DFT results

[DFT (r2SCAN)] Ga₃Ba₃N₅(100) surface [C2/c], Ba-terminated, with Ba and 2 N beneath: Δz of surface Ba (positive away from the slab center) = -0.16 angstrom
[r2SCAN+rVV10] CdIn2SnAs4 [I-42m], (001) surface, ending in half a plane of In over 2 As: Δz of surface In (positive away from the slab center) = -1.23 angstrom
[DFT (r2SCAN)] Ta₂Zn₃O₈(001) surface [C2/c], terminated by half a plane of Zn, with 2 O beneath: Δz of surface Zn (positive away from the slab center) = -0.57 angstrom
[DFT (r2SCAN)] SmCo2In [Pmma], (001) surface, ending in In over Sm: Δz of surface In (positive away from the slab center) = -0.07 angstrom
[DFT (r2SCAN)] Sr2GdRuO6 [P21/c], (010) surface, ending in O over O and Sr: Δz of surface O (positive away from the slab center) = -0.36 angstrom
[DFT (r2SCAN)] BiSrO₂Br(101) surface [Cmcm], BiSrO2Br-terminated, with BiSrO2Br beneath: Δz of surface O (positive away from the slab center) = 0.04 angstrom, Δz of surface Sr (positive away from the slab center) = -0.03 angstrom, Δz of surface Bi (positive away from the slab center) = -0.12 angstrom, Δz of surface Br (positive away from the slab center) = -0.34 angstrom
[DFT (r2SCAN)] MoBiO₄(102) surface [Cmcm], terminated by O (out of MoBiO4), with BiMoO3 (out of MoBiO4) and MoBiO4 beneath: Δz of surface O (positive away from the slab center) = 0.44 angstrom
[DFT (r2SCAN)] ReEuBa₂O₆(110) surface [Fm3̄m], terminated by 2 O, with Ba₂EuReO₂ beneath: Δz of surface O (positive away from the slab center) = -0.30 angstrom
[r2SCAN+rVV10] Tl₅Se₂I(112) surface [I4/mcm], terminated by half a plane of Tl, with Tl beneath: Δz of surface Tl (positive away from the slab center) = -0.11 angstrom
[DFT (r2SCAN)] AlMg₂AgS₄(101) surface [I4̄2m], terminated by half a plane of Ag, with S beneath: Δz of surface Ag (positive away from the slab center) = -0.90 angstrom
[DFT (r2SCAN)] IrUSi₃(100) surface [I4mm], IrUSi3-terminated, with IrUSi3 beneath: Δz of surface U (positive away from the slab center) = -0.21 angstrom, Δz of surface Si (positive away from the slab center) = 0.09 angstrom, Δz of surface Ir (positive away from the slab center) = -0.13 angstrom
[DFT (r2SCAN)] NbCuO₃(110) surface [C2/m], O-terminated, with O and Cu beneath: Δz of surface O (positive away from the slab center) = 0.07 angstrom
[DFT (r2SCAN)] SnLa₃O₃(010) surface [C2/m], SnLa3O3-terminated, with SnLa3O3 beneath: Δz of surface La (positive away from the slab center) = -0.06 angstrom, Δz of surface Sn (positive away from the slab center) = -0.86 angstrom
[DFT (r2SCAN)] Cu₂Li₂TeO₆(001) surface [C2/m], terminated by half a plane of Li, with 2 O, pattern: 2 of 2 that end so beneath: Δz of surface Li (positive away from the slab center) = -0.39 angstrom
[DFT (r2SCAN)] magnesium dinitrate(100) surface [Pa3̄], O-terminated, with NO beneath: Δz of surface O (positive away from the slab center) = 0.06 angstrom
[r2SCAN+rVV10] 1T-niobium(IV) selenide(0001) surface [P3̄m1], Se-terminated, with Nb beneath: Δz of surface Se (positive away from the slab center) = 0.01 angstrom